| Formula | Space group | Theory | Linear birefringence | Refractive index (RI) | measured |
|---|---|---|---|---|---|
| ilmenite-type GeMgO₃ | - | r2SCAN, of the electrons alone, at long wavelengths | 0.081 | 1.838 | GeMgO3 (phase not stated): refractive index = 1.755 (at 589 nm, middle principal value) |
| CuLiO | I4/mmm, no. 139 | r2SCAN, of the electrons alone, at long wavelengths | 0.143 | 2.333 | - |
| Na₂O₄SiZn | Pc, no. 7 | r2SCAN, of the electrons alone, at long wavelengths | 0.021 | 1.623 | - |
| Zr2Se3S3 | Pm | r2SCAN, of the electrons alone, at long wavelengths | 0.820 | 2.926 | - |
| HgMg₂Te₃ | Cc, no. 9 | r2SCAN, of the electrons alone, at long wavelengths | 0.043 | 2.567 | - |
| two-layer pseudowollastonite (CaSiO3) | C2/c | r2SCAN0, of the electrons alone, at long wavelengths | 0.034 | 1.599 | refractive index = 1.611 (pseudowollastonite, at 589 nm); CaSiO3 (wollastonite, P-1): size of the birefringence = 0.014 (at 589 nm, gamma minus alpha) |
| scheelite-type CaMoO₄ | - | r2SCANh, of the electrons alone, at long wavelengths | 0.001 | 1.900 | size of the birefringence = 0.011 (powellite, at 589 nm), refractive index = 1.974 (powellite, tetragonal, at 589 nm) |
| O₂₀Sn₇Ti₃ | Cmmm, no. 65 | r2SCANh, of the electrons alone, at long wavelengths | 0.137 | 2.116 | - |